| Crystal | Symmetry | System | Method | Remark | Result |
|---|---|---|---|---|---|
| reaction Ir(EtCp)(cod)* → Ir(cyclo[C(CHCH3)CHCHCHCH])(cod)* + H* on Ir(211) | - | cod: 1,5-cyclooctadiene | harmonic transition-state theory on r2SCAN+rVV10//rev-vdW-DF2 | the same calculation in rev-vdW-DF2 missed its lab check on barriers | log10(kf/s⁻¹) at 200 °C 6.8; log10(kf/s⁻¹) at 300 °C 8.0; log10(kf/s⁻¹) at 400 °C 8.8; log10 of the site-normalized backward rate constant in s⁻¹ at unit coverages, 300 °C -2.5; common logarithm of the reaction probability per molecule striking the surface from the gas at 300 °C 0.0 |
| reaction RuCp2(g) + chd(g) → Ru(s) + C6H6(g) + 2 CpH(g) | - | chd: 1,3-cyclohexadiene | rev-vdW-DF2 | this method missed its lab check, putting depositions too far uphill | reaction energy without zero-point or thermal corrections -0.16 eV; ΔG_rxn (200 °C, each gas at 1 bar) -1.07 eV; ΔG_rxn (300 °C, each gas at 1 bar) -1.25 eV; ΔG_rxn (400 °C, each gas at 1 bar) -1.42 eV |
| gaseous AlCl(OtBu) | - | name: (tert-butoxo)chloroaluminium | ωB97X-D3(BJ) | - | Al–Cl distance 2.120 Å; Al–O distance 1.678 Å; Cl–Al–O interatomic angle 121 deg |
| the aqueous oxidation of the Si-Ge bond of Si(GeH3)(OH)2-GeH3 (a cluster model of SiGe) by H2O2 | - | 3 further explicit waters, etchant at 1 mol/L, multistep oxidation | PBE0-D3(BJ)/SMD//B3LYP-D4 | this method missed its lab check; ωB97M-V's barriers for Ge and SiGe are far above those from measured etch rates | effective activation Gibbs energy at 25 °C (maximum rise above the lowest preceding minimum, reactants included) 82.2 kJ mol⁻¹; decadic logarithm of the Eyring–Polanyi rate per bond in s⁻¹ at 25 °C with etchant at 1 mol dm⁻³ -1.6 |
| gas-phase dissociative electron attachment e⁻ + SiHMe(OEt) → SiH(OEt)⁻ + CH3 | - | - | B2GP-PLYP-D3(BJ)//ωB97X-D3(BJ) | not checked against measurements | 0 K thermochemical threshold energy 1.93 eV |
| Cu adatom on a freestanding h-BN monolayer | - | - | rev-vdW-DF2 | not checked against measurements | binding energy of the free neutral atom to the sheet (positive if bound) 0.37 eV |
| gas-phase reaction AlMe2(NHtBu) → AlMe2 + NHtBu | - | - | a collision-limit estimate on r2SCAN-D4//PBE0-D3(BJ) | not checked against measurements | upper-limit estimate of log10(k∞ / s⁻¹) at T = 200 °C -24.3; upper-limit estimate of log10(k∞ / s⁻¹) at T = 300 °C -16.6; upper-limit estimate of log10(k∞ / s⁻¹) at T = 400 °C -11.1 |
| amorphous InGaZnO_x (In/Ga/Zn molar ratio 3/1/1) | - | O atom (bonded to 3 In and 1 Ga; 3.84 Å from the defect) at interstitial H (charge -1; as H on metal; nearest metals Ga at 1.6 Å, Ga at 2.1 Å, Ga at 3.1 Å, In at 3.2 Å and In at 3.2 Å) | DFT-r2SCAN | not checked against measurements; a learned potential made the glass; usually not the lowest form at this charge; without the cell's charged background, about 0.2 eV higher per unit of positive charge; with the core hole its sign may differ | initial-state contribution to the O 1s binding energy shift from the average over O atoms in the defect-free film -0.14 eV; change in the atom's initial-state O 1s binding energy on introducing the defect -0.10 eV |
| gas-phase dissociation ZnF(acac) → Zn(acac) + F | - | acac: acetylacetonato | ωB97M-V//ωB97X-D3(BJ) | not checked against measurements | bond strength (BDE, 0 K) 5.33 eV |
| gaseous TaCl(OEt) | - | name: chloro(ethoxo)tantalum | binary-encounter-Bethe (BEB) theory on Hartree-Fock orbitals with an ωB97M-V threshold | not checked against measurements; Hartree-Fock's electronic state may differ from DFT's; a ground state's spin is unsure; spin-contaminated | maximum total ionisation cross section by electron impact 14.8 Å²; electron ionization (EI) cross-section peak energy 72 eV |
| H₃O⁺-assisted hydrolysis of Si(OH)₂F–OSiH₃ (a cluster mimicking SiO₂) at the Si–O bond in water | - | associative pathway, 4 additional explicit waters, etchant concentration 1 mol/L | ωB97M-V/SMD//B3LYP-D4 | this method missed its lab check; probably too high, as the hydronium must stay beside the bond | G_rel of the 4th TS (Si–O bond-breaking step, 25 °C, separated reactants as reference) 65.1 kJ mol⁻¹; ΔG(separated reactants → product complex) at 25 °C 44.6 kJ mol⁻¹ |
| S substituting for Ni at the metastable form of the coincidence interface of NiAl(110) with N-terminated wurtzite AlN(000-1) | - | area per solute 0.93 nm², supercell with 8:11 surface cells, rotation angle 12.4°, in-plane strains in AlN of 3.7% and -2.7% | DFT-r2SCAN | this method missed its lab check; an idealized interface, with no sites tried inside the AlN; the clean interface may be only metastable; a lower, rearranged form isn't counted; the conductor would break within itself first; the fracture surfaces are metastable | Rice-Wang ΔW_sep per solute, solute retained on the cleaved NiAl surface (< 0 embrittling) -1.87 eV; change in work of separation per unit area, solute on the NiAl fracture surface -0.32 J/m^2 |
| RhCl(CO)₂* on NH-precovered Rh(111), 6.0 NH nm⁻² | - | 1.01 nm² surface supercell | r2SCAN+rVV10//rev-vdW-DF2 | the same calculation in rev-vdW-DF2 missed its lab check on clean surfaces; the layer rearranges into a higher form than its reference, and a lower one may exist; the slab's lower magnetic state isn't used | adsorption energy (negative values indicate binding) -3.60 eV; ΔΔE_ads vs. clean surface (positive = weaker binding) 0.54 eV |
| pair of neutral V and Sb atoms in vacuum | - | spin treatment: unrestricted, state: lowest found | scalar-relativistic LDA | unlike r2SCAN's | net number of unpaired electrons at 1.2 Å 2; net number of unpaired electrons at 1.3 Å 2; net number of unpaired electrons at 1.4 Å 2 |
| Gd-substituted polar orthorhombic HfO₂ with Gd on 6.25% of cation sites and 1.56% of the O sites vacant to compensate it | - | (111) thin film under 0% biaxial strain, one quasirandom Hf₃₀Gd₂O₆₃ supercell | r2SCAN+rVV10 | - | volume per cation 33.58 Å^3; average anion off-centring along the polar direction, relative to the fluorite sites 0.273 Å; mean of the two in-plane normal stresses (positive in tension) 0.2 GPa |
| gaseous NbI4⁻ | - | triplet, anion of: niobium tetraiodide | ωB97X-D3(BJ) | - | q_Hirshfeld(Nb) 0.28 e; Hirshfeld atomic charge of each I -0.32 e; unpaired spin population on niobium from Hirshfeld analysis 1.62; Hirshfeld atomic spin population of each I 0.10 |
| gas-phase ion-pair formation e⁻ + GeMeF3 → GeF3⁻ + CH3⁺ + e⁻ | - | - | r2SCAN-D4//ωB97X-D3(BJ) | not checked against measurements | 0 K thermochemical threshold energy 9.94 eV |
| amorphous Nb2O5 | - | one Ar atom | rev-vdW-DF2 on r2SCAN+rVV10 geometries | not checked against measurements; a learned potential made the glass; in some cells the top is approximate, as no saddle converged | gas permeation barrier, taken as the maximum insertion energy along the easiest path through the glass with respect to the free gas (median of 5 supercells) 2.30 eV; median diffusion activation energy ED (5 cells, maximum along the most favourable pathway through the glass, measured from the most stable site) 2.19 eV |
| pre-reaction complex of the gas-phase silylation RhCl(CO)₂ + SiH₂Cl₂ → Rh(SiHCl₂)(CO)₂ + HCl | - | S = 0 | r2SCAN-D4//ωB97X-D3(BJ) | not checked against measurements | enthalpy relative to the separated reactants at 298 K -77.6 kJ mol⁻¹ |
| OH adlayer on Si-terminated Mo₃Si(110) | - | 1.35 nm² surface supercell | RPBE//rev-vdW-DF2 | not checked against measurements | average formation energy per adsorbate with respect to H₂O and H₂ gases, 0.7 adsorbates/nm² -0.53 eV; average formation energy per adsorbate with respect to H₂O and H₂ gases, 8.9 adsorbates/nm² -0.46 eV |
| A15 Nb₃Ir | - | geometry optimized at the r²SCAN level | HSE06 + Boltzmann transport with a constant mean free path | the same calculation in r2SCAN missed its lab check; the mean Hall coefficient's sign depends on the scattering that is assumed | Hall carrier density at 295 K from the absolute value of the average Hall coefficient 7.61 ×10²² cm⁻³; Hall mobility at 295 K divided by the mean free path in nm 0.496 cm²/Vs |
| a single C adatom on bare TaC(100) | - | - | r2SCAN+rVV10 | this method missed its lab check on barriers | lowest hopping diffusion barrier 0.854 eV |
| ordered Ga₀.₁₂₅Al₀.₈₇₅N | Cm, #8 | point defect Sb_Ga, ordered phase of the alloy | r2SCAN with HSE06 band edges | an unsure finite-size correction; a charge may not be stable | 0–0 transition energy for hole capture starting from charge state +1 3.12 eV; reorganization energy for hole capture by the q = +1 defect 0.99 eV; avg. phonon energy (h⁺ capture at q = +1) 76 meV; HR factor S, lower limit (h⁺ capture, charge state +1) 13.0; classical barrier ΔEb for non-radiative hole capture in the +1 charge state 1.15 eV; PL band width W(300 K) for hole capture by the +1 state 0.68 eV |
| the aqueous cleavage of the Si-Si bond of Si(SiH3)(PH2)(OH)-SiH3 (a cluster model of silicon with phosphorus) by HF | - | 3 further explicit waters, etchant at 1 mol/L, associative path | DLPNO-CCSD(T)/CBS//B3LYP-D4 plus ωB97M-V/SMD solvation | this method missed its lab check | effective activation Gibbs energy at 25 °C (maximum rise above the lowest preceding minimum, reactants included) 104.8 kJ mol⁻¹; decadic logarithm of the Eyring–Polanyi rate per bond in s⁻¹ at 25 °C with etchant at 1 mol dm⁻³ -5.6 |